Formula	Case	Functional	H–H bond-forming distance [angstrom]	Mayer bond-order index for the developing H-H bond
transition state of the gas-phase reaction MoH2Cp2 + Si(NH2)4 → MoH(NHSi(NH2)3)Cp2 + H2	singlet path; second reactant: a molecular model of an amino group; surface modeled: silicon nitride	ωB97X-D3(BJ)	1.53	0.23